Computed values

formula, system, theory, remark, gain of s electrons in the atom's sphere (relative to the same atom without the defect)
a-InZnO (In:Zn = 2:1), "In atom (with a share of the trapped electrons; neighbours O at 2.11, 2.12, 2.18 and 2.28 Å; nearest metal Zn at 3.07 Å; 2.79 Å from the defect) at interstitial H (charge -1; as a hydroxyl; nearest metals Zn at 2.4 Å, Zn at 2.7 Å, Zn at 2.7 Å, In at 2.8 Å and In at 2.9 Å)", r²SCAN, "a learned potential made the glass; it may ionize in a larger cell; metals trap two of the electrons, and in HSE06 such forms are almost never as stable as charge +1; includes a lasting rearrangement of the glass", 0.05
amorphous In-Ga-Zn-O (In:Ga:Zn = 2:1:3), "Zn atom (with a share of the trapped electrons; neighbours O at 2.00, 2.06 and 2.16 Å; nearest metal Ga at 2.45 Å; 2.4 Å from the defect) at an O vacancy holding one H (charge -1; as H on metal; the missing O was bonded to 2 In and 2 Zn; nearest metals In at 2.2 Å, In at 2.3 Å, Zn at 2.4 Å, Ga at 2.9 Å and Zn at 3.0 Å)", r²SCAN, "a learned potential made the glass; it may ionize in a larger cell; metals trap two of the electrons, and in HSE06 such forms are almost never as stable as charge +1", 0.13
amorphous In-Ga-Zn oxide (In:Ga:Zn = 1:4:1), "In atom (with a share of the trapped electrons; neighbours O at 2.13, 2.19 and 2.21 Å; nearest metal Ga at 2.80 Å; 4.32 Å from the defect) at interstitial H (charge -1; as a hydroxyl; nearest metals Ga at 2.3 Å, Zn at 2.6 Å, Ga at 2.6 Å, In at 2.8 Å and Zn at 2.9 Å)", r²SCAN, "a learned potential made the glass; metals trap two of the electrons, and in HSE06 such forms are almost never as stable as charge +1; includes a lasting rearrangement of the glass", 0.22
amorphous In-Ga-Zn oxide (In:Ga:Zn = 2:1:2), "In atom (with a share of the trapped electrons; neighbours O at 2.08, 2.12 and 2.13 Å; nearest metal Ga at 2.65 Å; 2.03 Å from the defect) at an O vacancy holding one H (charge -1; as H on metal; the missing O was bonded to 1 In, 1 Ga and 1 Zn; nearest metals Ga at 1.5 Å, Zn at 1.9 Å, In at 2.0 Å, Zn at 3.4 Å and Zn at 3.7 Å)", r²SCAN, "a learned potential made the glass; it may ionize in a larger cell; metals trap two of the electrons, and in HSE06 such forms are almost never as stable as charge +1", 0.19
amorphous In-Ga-Zn oxide (In:Ga:Zn = 10:1:1), "In atom (with a share of the trapped electrons; neighbours O at 2.06, 2.21, 2.22, 2.24 and 2.29 Å; nearest metal In at 3.03 Å; 2.75 Å from the defect) at interstitial H (charge -1; as a hydroxyl; nearest metals Zn at 2.5 Å, In at 2.6 Å, In at 2.8 Å, In at 2.9 Å and In at 3.3 Å)", r²SCAN, "a learned potential made the glass; it may ionize in a larger cell; metals trap two of the electrons, and in HSE06 such forms are almost never as stable as charge +1", 0.05
a-InZnO (In:Zn = 1:1), "In atom (with a share of the trapped electrons; neighbours O at 2.13, 2.17, 2.19 and 2.45 Å; nearest metal Zn at 2.73 Å; 1.84 Å from the defect) at an O vacancy (charge 0; the missing O was bonded to 2 In and 2 Zn; nearest metals Zn at 1.7 Å, In at 1.8 Å, In at 2.1 Å, Zn at 2.3 Å and Zn at 3.0 Å)", r²SCAN, a learned potential made the glass, 0.11
a-InZnO (In:Zn = 1:5), "Zn atom (with a share of the trapped electrons; neighbours O at 1.87 and 2.00 Å; nearest metal Zn at 2.35 Å; 1.99 Å from the defect) at an O vacancy holding one H (charge -1; as H on metal; the missing O was bonded to 1 In and 3 Zn; nearest metals Zn at 1.9 Å, Zn at 2.0 Å, Zn at 2.1 Å, In at 2.6 Å and Zn at 3.1 Å)", r²SCAN, "a learned potential made the glass; metals trap two of the electrons, and in HSE06 such forms are almost never as stable as charge +1", 0.14
amorphous In-Ga-Zn-O (In:Ga:Zn = 4:1:1), "In atom (with a share of the trapped electrons; neighbours O at 2.05, 2.18 and 2.24 Å; nearest metal In at 2.69 Å; 2.12 Å from the defect) at an O vacancy holding one H (charge -1; as H on metal; the missing O was bonded to 4 In; nearest metals In at 1.8 Å, In at 2.1 Å, In at 2.5 Å, In at 2.5 Å and Ga at 3.4 Å)", r²SCAN, "a learned potential made the glass; it may ionize in a larger cell; metals trap two of the electrons, and in HSE06 such forms are almost never as stable as charge +1", 0.23